Calculated properties

CaAl2Te4, (100)-oriented film, roughly 12 angstroms thick, using the ordered phase's crystallographic axes by HSE12 => calculated E_gap 2.60 eV
HfTi4N4 (001) (space group I4/m), 8.4 Å slab by HSE06 => calculated E_gap 0.00 eV